{"compound": "Σ19 (116)[11̄0] symmetric tilt bicrystal of bcc Mo with F at the grain boundary", "system": "interstitial, 3.27 solute atoms/nm²", "method": "PBEsol + Landauer transport", "remark": "the same calculation in r2SCAN missed its lab check on pure metals' clean boundaries; the solute changed the boundary's structure; may not be converged", "change in specific resistance relative to the clean grain boundary [fΩ m²]": 0.095, "resistance-area product [fΩ m²]": 0.915, "mean electron reflectance [%]": 53.8, "G/A (Landauer) [×10¹⁵ S/m²]": 0.5883}
{"compound": "cobalt impurity at the Σ5 (210)[001] symmetric tilt boundary in fcc iridium", "system": "occupying Ir lattice sites, 1.21 solutes per nm²", "method": "r2SCAN + Landauer transport", "remark": "this method missed its lab check on pure metals' clean boundaries; what a magnetic solute adds depends strongly on the functional; may not be converged", "change in specific resistance relative to the clean grain boundary [fΩ m²]": 0.062, "resistance-area product [fΩ m²]": 0.517, "mean electron reflectance [%]": 51.5, "G/A (Landauer) [×10¹⁵ S/m²]": 0.9955}
{"compound": "Al at the Σ3(111)[11̄0] coherent twin boundary in fcc Cu", "system": "occupying Cu lattice sites, 3.01 solutes per nm²", "method": "PBEsol + Landauer transport", "remark": "the same calculation in r2SCAN missed its lab check on pure metals' clean boundaries; the solute hardly binds there; the solute's site lies off the boundary plane; may not be converged", "change in specific resistance relative to the clean grain boundary [fΩ m²]": 0.0327, "resistance-area product [fΩ m²]": 0.0593, "mean electron reflectance [%]": 6.20, "G/A (Landauer) [×10¹⁵ S/m²]": 1.045}
{"compound": "Σ5 (310)[001] symmetric tilt GB in CsCl-type NiAl with Co on Ni sites", "system": "solute coverage 1.29 atoms/nm²", "method": "PBEsol + Landauer transport", "remark": "the same calculation in r2SCAN missed its lab check on pure metals' clean boundaries; the solute hardly binds there; the solute's site lies off the boundary plane; what a magnetic solute adds depends strongly on the functional; the functionals differ on the solute's moment; may not be converged; its magnetic state is unsure", "change in specific resistance relative to the clean grain boundary [fΩ m²]": 0.054, "resistance-area product [fΩ m²]": 0.611, "mean electron reflectance [%]": 38.1, "G/A (Landauer) [×10¹⁵ S/m²]": 0.6235}